Simulation summary

Crystal; Case; Theory; Distance between Ge and its nearest neighbor S in the -2 charge state [Å]; off-center distance of the Ge dopant, charge state -2 [Å]
CdI2-type HfS₂; Ge_Hf defect; HSE06; 2.55; 0.01